{"formula": "Ge2 Mg1 N8 Si2 Zn3", "sg": "P1, triclinic", "xc": "DFT (r2SCAN)", "remark": "doubtful", "hole mass (harmonic mean over directions) [m_e]": 0.804}